Calculated properties

| Compound | Symmetry | System | Method | ΔE for the lowest-energy site swap of two unlike atoms [eV] |
|---|---|---|---|---|
| cubic V₃Si | - | - | r²SCAN | 1.49 |
| NaSmO₂ | R3̄m | - | r²SCAN | 0.51 |
| BiInTe | P-3m1 | elements: metals | r²SCAN | 0.43 |
| Ba₂CdAs₂ | Cmc2₁ | - | r²SCAN+rVV10 | 2.58 |
| Ni₂Ga₃ | P3̄m1 | - | r²SCAN | 1.87 |
| ScAl3 | P63/mmc | - | r²SCAN | 2.28 |
| CuCd₂GaTe₄ | I4̄ | elements: metals | HSE | 0.22 |
| Cu3As | Pm-3m | - | r²SCAN | 1.08 |